DFT results

r2SCAN gives alpha-lithium nitride a ⁷Li NQR frequency of 0.353 MHz and a ⁷Li QCC of 0.706 MHz.
r2SCAN gives Li₅Mg₂N₃ in R3m, #160 a ⁷Li NQR frequency of 0.386 MHz and a ⁷Li QCC of 0.771 MHz.